First-principles data

With r2SCAN+rVV10, we obtain for Cu2 O5 Pb1 Sc2 (space group P2_1/m) a D_calc of 5.87 g/cm3, a ΔE vs. competing phases of 52 meV per atom and an E_coh of 5.72 eV atom⁻¹. Calculations on Ir3 Si1 (space group Pnma) with r2SCAN yield an atomic volume of 13.8 Å³ per atom. Calculations on SrRu3Ir3As4 (space group P-6m2) with PBE yield an enthalpy of formation of -0.34 eV atom⁻¹. Calculations on Cs1 Cu1 Te4 (space group P2_1/c) with r2SCAN+rVV10 yield an enthalpy of formation of -0.42 eV atom⁻¹.